hydroxylated anatase TiO2(001), with 4.7 terminal OH per nm², adsorbed product of the step OH* + N2H4 → NHNH2* + H2O, coverage 0.78 per nm²
functional: r2SCAN on r2SCAN+rVV10 geometries
remark: the real surface's full reconstruction is left out; the product may have lower forms
vacuum-level shift upon adsorption (vs. the adsorbate-free surface): -0.59 eV

hydroxylated α-Al2O3(0001), with 15.3 bridging OH per nm², adsorbed product of the step O-H* + (O)2SiHCl* → (O)3SiH* + HCl (earlier: SiHCl3 binds at O-H and loses Cl as HCl, then the grafted group loses Cl as HCl to another O-H), coverage 0.73 per nm²
functional: r2SCAN on r2SCAN+rVV10 geometries
remark: the product may have lower forms
vacuum-level shift upon adsorption (vs. the adsorbate-free surface): 0.33 eV

a-SiO2 functionalized with OH at 4.1 groups/nm², adsorbed product of the step O-H* + O-Zn(OH)* → (O)2Zn* + H2O (earlier: ZnMe2 binds at O-H and loses Me as CH4, then H2O replaces the grafted group's Me with OH, releasing CH4), 0.69 nm⁻² coverage
functional: r2SCAN on r2SCAN+rVV10 geometries
remark: one small patch, and a learned potential made the glass; the surface is metastable, as it has a lower form; the product may have lower forms
vacuum-level shift upon adsorption (vs. the adsorbate-free surface): 0.19 eV

surface-fluorinated monoclinic HfO2(001) bearing 7.6 bridging fluorine atoms per square nanometer, intact adsorbed AsH3, 0.95 nm⁻² coverage
functional: r2SCAN on r2SCAN+rVV10 geometries
remark: one of several forms of this termination; the surface is metastable, as it has a lower form
vacuum-level shift upon adsorption (vs. the adsorbate-free surface): -0.64 eV